Computed values

Cs16TlAg7Nd8Br48 (space group Fm-3m); HSEsol; ΔE_f -1.8 eV atom⁻¹
Sc4SbS2 (space group Cmcm, No. 63); r2SCAN; shear modulus of elasticity 48 GPa; tensile modulus 122 GPa
Ga3W(NO2)4(NO3)16 (space group P1), (-111) surface; r²SCAN+rVV10 (remark: perhaps lowered by a distortion); surface energy γ 0.2 J m⁻²
LaCu2Sn2 (space group P4/nmm), (001) surface; r2SCAN (remark: on the La side of (001), next to La, at a higher saddle than the lowest, with the bond at 1.81 Å); DFT-r2SCAN transition-state energy for bond cleavage in CO2 -0.78 eV